First-principles data

compound	space group	method	result
Sc2Hf4C3S3	C2/c	r²SCAN	principal EFG component Vzz at the Sc site -0.38 ×10²¹ V/m²; EFG asymmetry parameter η at the Sc site 0.12; magnitude of e²qQ/h at the Sc site 2.05 MHz; highest ν_NQR(Sc) 0.438 MHz
Hf4MnRu3	P4/mmm	r²SCAN	unscreened free-carrier plasma energy ħω_p 4.58 eV; minimum Drude plasma frequency over polarization directions 4.21 eV; position of the lowest plasmon resonance 13.06 eV; fraction of incident sunlight absorbed by an opaque specimen 48 %; daylight transmission at 10 nm thickness 19 %; width of the hyperbolic frequency range 0.00 eV
orthorhombic MgNZr3	Pmmm	r²SCAN	density of states at the Fermi energy 0.48 per eV per atom
monoclinic AgCl8Mg3	C2/m	r2SCAN+rVV10	electron effective mass parallel to the layers 12 mₑ; electron DOS effective mass 13 mₑ; conduction band effective density of states Nc at 300 K 1.2e+21 per cm³; splitting between the lowest CB and the next like-spin CB 4.54 eV; mh* 2.1 mₑ; hole mass mh along the layers 1.8 mₑ
monoclinic Ge2Sn5Sr4	P2/m	r²SCAN	spectral position of the reflectivity minimum 560 nm; dip reflectance 46 %
cubic potassium hexabromohafnate	Fm-3m	r2SCAN+rVV10	volume 32 Å³ per atom
monoclinic Ag2Cl5Mg	C2/m	r2SCAN+rVV10	total magnetic moment per atom 0.0 μ_B/atom
AsTe2	P21	r2SCAN+rVV10	dNN(As–Te) 2.59 Å
monoclinic CuScSe2	C2/m	r²SCAN	volume 21 Å³ per atom
tetragonal GdIO4Sb2	P4/mmm	r²SCAN	magnitude of e²qQ/h at the Sb site 202 MHz; highest ν_NQR(Sb) 60.7 MHz; principal EFG component Vzz at the O site 8.09 ×10²¹ V/m²; EFG asymmetry parameter η at the O site 0.80; magnitude of e²qQ/h at the O site 5.01 MHz; highest ν_NQR(O) 1.37 MHz
Ruddlesden–Popper bilayer strontium ruthenate	I4/mmm	r²SCAN	average spin moment per Ru atom including induced moments 2.03 μ_B
Sc4MoRu5	P4/mmm	r²SCAN	density of states at the Fermi energy 0.54 per eV per atom